Calculated properties

1. Zr4Zn3In (P4/mmm): r2SCAN ε″ (interband, 0.5 eV) 44, ε″ (interband, 0.75 eV) 40, ε″ (interband, 1 eV) 34, ε″ (interband, 1.25 eV) 26, ε″ (interband, 1.5 eV) 26, ε″ (interband, 2 eV) 24
2. Cu3Ga3Rh (P63/m): r2SCAN V/N 13.1 Å³/atom
3. AgP2Pd5 (Immm): r2SCAN R at λ = 450 nm 44 %, R at λ = 550 nm 54 %, R at λ = 633 nm 58 %, R at λ = 650 nm 59 %
4. AsCaMg2N (P4/mmm): r2SCAN band gap pressure coefficient 43.6 meV/GPa, calculated V(dE_g/dV) -3.58 eV, calculated slope of the minimum direct gap vs. ln(V/V0) -3.58 eV, hydrostatic bulk modulus 82.2 GPa
5. C14H14CoN2O4 (P-1): r2SCAN+rVV10 main component Vzz of the EFG tensor at Co -17.1 ×10²¹ V/m², asymmetry parameter of the electric field gradient at Co 0.12, unsigned quadrupole coupling constant (QCC) of Co 173 MHz, highest Co NQR frequency 37.1 MHz
6. Ga2HgO4 (Fd-3m): r2SCAN average Hg Bader charge 1.03 e, average Ga Bader charge 1.98 e, average O Bader charge -1.25 e
7. CdCs3I5 (Pnma): r2SCAN+rVV10 shifted to the HSE06 gap static refractive index n(0) 1.85, high-frequency relative permittivity 3.42, real refractive index (589 nm) 1.90, static electronic birefringence 0.026, birefringence at a wavelength of 589 nm 0.028, reciprocal dispersive power 22
8. GdNi4Si (Cmmm): r2SCAN elastic tensor component C44 62.0 GPa, elastic tensor component C55 90.9 GPa, elastic tensor component C66 61.1 GPa
9. PS5Y7 (C2/m): r2SCAN average Y Bader charge 1.55 e, average P Bader charge -2.25 e, average S Bader charge -1.72 e
10. FeRh3 (P63/mmc): r2SCAN main component Vzz of the EFG tensor at Fe 0.31 ×10²¹ V/m², asymmetry parameter of the electric field gradient at Fe 0.99, main component Vzz of the EFG tensor at Rh -1.01 ×10²¹ V/m², asymmetry parameter of the electric field gradient at Rh 0.69
11. GaPdZr2 (Amm2): r2SCAN ε″ (interband, 3 eV) 13, ε″ (interband, 5 eV) 8.8
12. Ca3NSb (Pm-3m): r2SCAN bulk modulus 63 GPa
13. BaF6Ge (Fm-3m): HSE06 calculated smallest direct band-gap energy Eg,dir 8.67 eV, calculated fundamental gap including spin–orbit effects 8.66 eV
14. Al2F7Rb (P2/m): r2SCAN closest Al–F contact distance 1.71 Å, closest Rb–F contact distance 2.75 Å
15. CoGaIrTi (F-43m): r2SCAN Ti 3d electron count per atom (filled states) 2.9, Ti 3d-band center vs. EF (occupied states) -2.77 eV, Co 3d electron count per atom (filled states) 7.8, Co 3d-band center vs. EF (occupied states) -2.30 eV, Ir 5d electron count per atom (filled states) 8.0, Ir 5d-band center vs. EF (occupied states) -3.53 eV
16. GdNaO4Ti (Pbcm): r2SCAN Gd 5d electron count per atom (filled states) 1.2, occupied Gd 5d band center relative to the valence band maximum -2.19 eV, Gd 4f electron count per atom (filled states) 7.1, occupied Gd 4f band center relative to the valence band maximum -2.12 eV, Ti 3d electron count per atom (filled states) 2.0, occupied Ti 3d band center relative to the valence band maximum -3.02 eV